DFT results

Ga₂Sr₆As₂Se₅ in R-3m by r2SCAN+rVV10 → bulk modulus B 50 GPa